Calculated properties

* Y₃PtCd₂ (space group P3̄m1, no. 164): GGA-PBEsol electronic DOS in a window of about ±0.2 eV centered on the Fermi energy 0.613 states/eV per atom
* Co₂Pd₅Cu (space group I4/mmm, no. 139): r²SCAN electronic DOS in a window of about ±0.2 eV centered on the Fermi energy 0.777 states/eV per atom, spin polarization near EF -49.08 %, largest atomic spin magnetic moment 2.215 Bohr magnetons
* La₂Pd₂Ag (space group Cmmm, no. 65): GGA-PBEsol electronic DOS in a window of about ±0.2 eV centered on the Fermi energy 0.691 states/eV per atom
* CaAuBi (space group P6₃mc, no. 186), ε_biax = +3% in the (0001) plane, all other strains zero: optB86b-vdW electronic DOS in a window of about ±0.2 eV centered on the Fermi energy 0.187 states/eV per atom, E_strain 21.17 meV atom⁻¹, direction-averaged in-plane stress σip (positive for tension) 3.995 GPa